DFT results

a-InGaZnO (In:Ga:Zn = 1:3:6), Zn atom (neighbours O at 1.92, 1.97 and 1.98 Å; nearest metal Zn at 2.99 Å; 1.75 Å from the defect) at an O vacancy (charge +1; the missing O was bonded to 1 Ga and 2 Zn; nearest metals Zn at 1.8 Å, Ga at 1.8 Å, Ga at 2.8 Å, Zn at 2.9 Å and Zn at 3.4 Å)
functional: r2SCAN
remark: not checked against measurements; a learned potential made the glass; it may ionize in a larger cell; the isotropic part lacks core polarization; this form is never the stable one in HSE06
a_iso(⁶⁷Zn): 249 MHz
principal ⁶⁷Zn HFCC (smallest in magnitude): 240 MHz
⁶⁷Zn hyperfine principal value (intermediate in magnitude): 241 MHz
largest-magnitude principal component of the zinc-67 hyperfine interaction: 265 MHz

amorphous InGaZnO4 of low density (5.24 g/cm³), Zn atom (neighbours O at 1.93, 1.94 and 2.06 Å; nearest metal Zn at 2.86 Å; 1.97 Å from the defect) at an O vacancy (charge +1; the missing O was bonded to 1 Ga and 2 Zn; nearest metals Ga at 1.8 Å, Zn at 2.0 Å, Zn at 2.2 Å, Zn at 3.0 Å and Ga at 3.6 Å)
functional: HSE06 on r2SCAN geometries
remark: not checked against measurements; a learned potential made the glass; the isotropic part lacks core polarization; this form is never the stable one in HSE06
a_iso(⁶⁷Zn): 134 MHz
principal ⁶⁷Zn HFCC (smallest in magnitude): 126 MHz
⁶⁷Zn hyperfine principal value (intermediate in magnitude): 129 MHz
largest-magnitude principal component of the zinc-67 hyperfine interaction: 146 MHz

amorphous ternary oxide containing gallium and zinc in a mole ratio of 1 to 1, Zn atom (neighbours O at 1.92, 1.98, 1.99 and 2.05 Å; H at 1.79 Å; nearest metal Ga at 2.96 Å; 1.79 Å from the defect) at interstitial H (charge 0; as H on metal; nearest metals Zn at 1.8 Å, Zn at 1.9 Å, Zn at 2.2 Å, Zn at 2.6 Å and Zn at 2.8 Å)
functional: HSE06 on r2SCAN geometries
remark: a learned potential made the glass; the structure isn't a minimum in HSE06; the isotropic part lacks core polarization; this form is never the stable one in HSE06
a_iso(⁶⁷Zn): -43.5 MHz
principal ⁶⁷Zn HFCC (smallest in magnitude): -26.5 MHz
⁶⁷Zn hyperfine principal value (intermediate in magnitude): -44.9 MHz
largest-magnitude principal component of the zinc-67 hyperfine interaction: -58.9 MHz

amorphous ternary oxide containing gallium and zinc in a mole ratio of 1 to 2, Zn atom (neighbours O at 1.97, 2.00, 2.01 and 2.05 Å; H at 1.78 Å; nearest metal Zn at 2.62 Å; 1.78 Å from the defect) at interstitial H (charge 0; as H on metal; nearest metals Zn at 1.8 Å, Zn at 1.8 Å, Zn at 2.0 Å, Zn at 2.6 Å and Ga at 2.8 Å)
functional: HSE06 on r2SCAN geometries
remark: a learned potential made the glass; the structure isn't a minimum in HSE06; the isotropic part lacks core polarization; this form is never the stable one in HSE06
a_iso(⁶⁷Zn): -57.5 MHz
principal ⁶⁷Zn HFCC (smallest in magnitude): -46.8 MHz
⁶⁷Zn hyperfine principal value (intermediate in magnitude): -53.6 MHz
largest-magnitude principal component of the zinc-67 hyperfine interaction: -72.1 MHz

amorphous Ga-Zn oxide (Ga:Zn = 1:5), metal with the most spin at an O vacancy (charge +1)
functional: LAK on r2SCAN geometries
remark: not checked against measurements; a learned potential made the glass; the isotropic part lacks core polarization; such forms are almost never the stable ones; some sites may ionize in a larger cell
isotropic ⁶⁷Zn hyperfine coupling (mean over 14 sites where that is Zn): 287 MHz
isotropic ⁶⁷Zn hyperfine coupling (lowest of 14 sites where that is Zn): 130 MHz
isotropic ⁶⁷Zn hyperfine coupling (highest of 14 sites where that is Zn): 556 MHz
scatter (1σ) of the isotropic ⁶⁷Zn hyperfine coupling (over 14 sites where that is Zn): 116 MHz